When the Ga vacancy near the interface between Al2O3 and Ga-terminated GaAs(001) (0.8 Å into the GaAs from interface 1, the upper cation-terminated (001) face of GaAs against Al2O3, site bonded to 2 As + 2 O) is calculated with DFT (r2SCAN) (remark: one site in one model; a metastable level in HSE06; includes a wider rearrangement of the stack; not converged with the cell's size; the same calculation in HSE06 missed its lab check), the trap energy E_T − E_V for the +1/0 transition, with respect to the GaAs valence band is 0.37 eV.